| Formula | Case | Theory | Remark | Result |
|---|---|---|---|---|
| gas-phase reaction WBr6 + H2O → WBr5(OH) + HBr | - | ωB97M-V//PBE0-D3(BJ) | not checked against measurements; the barrier from the reactants' complex may be much higher | one-step activation enthalpy at 298 K relative to the separated reactants 71.4 kJ mol⁻¹; one-step Gibbs activation energy at 298 K and 1 bar with respect to the free reactants 111 kJ mol⁻¹; one-step Gibbs activation energy at 500 K and 1 bar with respect to the free reactants 139 kJ mol⁻¹; one-step Gibbs activation energy at 700 K and 1 bar with respect to the free reactants 167 kJ mol⁻¹ |
| the gas-phase reaction Si(NEt2)4 + HF → SiF(NEt2)3 + HNEt2 | - | PBE0-D3(BJ) | not checked against measurements; the barrier from the reactants' complex may be much higher | one-step activation enthalpy at 298 K relative to the separated reactants 43.4 kJ mol⁻¹; entropy change from separated reactants to the transition state of one step (298 K, 1 bar) -149 J/(mol K) |
| the gas-phase reaction SiCl3CH2CHCH2 → CH2CHCH2Cl + SiCl2 | - | r²SCAN+rVV10//PBE0-D3(BJ) | the same calculation in ωB97M-V missed its lab check on main-group barriers; the saddle lies below the separated products | ΔH‡ at 298 K for one step 313.6 kJ mol⁻¹ |
| the gas-phase oxidative addition Pt(CH3)2(CO)2 + HCl → PtH(CH3)2Cl(CO)2 | - | PBE0-D3(BJ)//ωB97X-D3(BJ) | the same calculation in ωB97M-V missed its lab check on activation energies | enthalpic barrier at 298 K from infinitely separated reactants along the singlet reaction path 155.3 kJ mol⁻¹ |
| gas-phase reaction Al(CH3CH(CH2)CH3)2(Me-amd) → Al(CH3NC(CH2)NCH3)(CH3CH(CH2)CH3) + CH3CH(CH3)CH3 | Me-amd: N,N'-dimethylacetamidinate | CCSD(T)//PBE0-D3(BJ) | the same calculation in ωB97M-V missed its lab check on main-group barriers | ΔH‡ at 298 K for one step 249.9 kJ mol⁻¹ |
| the gas-phase reaction TeCl2 + NH3 → TeCl(NH2) + HCl | - | r²SCAN-D4//PBE0-D3(BJ) | not checked against measurements; the saddle lies below the separated products; the barrier from the reactants' complex may be much higher | one-step activation enthalpy at 298 K relative to the separated reactants 5.3 kJ mol⁻¹ |
| gas-phase reaction W(NEt2)5 → WH(NEt2)4 + EtN=CHMe | - | ωB97M(2)//PBE0-D3(BJ) | not checked against measurements | enthalpy of activation, ΔH‡, at T = 298 K for one step 154.6 kJ mol⁻¹ |
| gas-phase reaction Ru(C2H5)Cp(CO)2 + Si(NH2)4 → Ru(NHSi(NH2)3)(C2H5)(CO)2 + CpH | second reactant: a molecular model of an amino group; surface modeled: silicon nitride | ωB97M-V//ωB97X-D3(BJ) | not checked against measurements; the saddle lies below the separated products; another of the model's groups binds in the highest saddle, which may lie too low | enthalpic barrier at 298 K from infinitely separated reactants along the singlet reaction path 100.7 kJ mol⁻¹ |
| ligand redistribution SiF4(g) + Al(CH3)3(g) → SiF3CH3(g) + Al(CH3)2F(g) | - | r²SCAN-D4//ωB97X-D3(BJ) | not checked against measurements | enthalpic barrier at 298 K from infinitely separated reactants along the singlet reaction path 16.9 kJ mol⁻¹ |
| homogeneous gas reaction InF3 + CH3 → InF2 + CH3F (abstraction route) | - | PBE0-D3(BJ)//ωB97X-D3(BJ) | the same calculation in ωB97M-V missed its lab check on activation energies | 298 K activation enthalpy for the doublet channel measured from the separated-reactant asymptote 45.1 kJ mol⁻¹ |
| the gas-phase reaction SiH4 + HF → SiH3F + H2 | - | PBE0-D3(BJ) | not checked against measurements; the barrier from the reactants' complex may be much higher | one-step activation enthalpy at 298 K relative to the separated reactants 122.7 kJ mol⁻¹; entropy change from separated reactants to the transition state of one step (298 K, 1 bar) -111 J/(mol K) |
| ligand redistribution ZrF4(g) + Si2H6(g) → ZrHF3(g) + SiH3SiH2F(g) | - | ωB97M-V//ωB97X-D3(BJ) | not checked against measurements; the saddle lies below the separated products | enthalpic barrier at 298 K from infinitely separated reactants along the singlet reaction path 90.3 kJ mol⁻¹ |